Calculated properties

formula  space group  system  functional  remark  substitution energy E<sub>sub</sub> [eV]
monoclinic GaIn<sub>7</sub>As<sub>5</sub>Sb<sub>3</sub>  Pm, #6  point defect Ge<sub>As</sub> (site 4 of 5), 1 in 10  DFT-LDA  doubtful: it includes the strain energy of another functional's geometry  0.93
BaIrO3  C2/c  Sc substituting for Ba (10-fold site), 1 in 6  optB88-vdW  doubtful: it includes the strain energy of another functional's geometry  0.06